Computed values

Crystal; System; Method; Remark; Bond dissociation energy at 0 K [eV]
F atom loss from gas-phase CF3OCF=CF2 to form CF3OCCF2; parent molecule: perfluoro(methyl vinyl ether); r2SCAN-D4//ωB97X-D3(BJ); not checked against measurements; 5.12